1. monoclinic MgPb2S2Se2Sn (P2/m): HSE06 hybrid DFT (remark: doubtful: the cell and its end members may not have kept one structure) energy of mixing from MgPb2SnS4 and MgPb2SnSe4 in the P2/m structure 18.46 meV/atom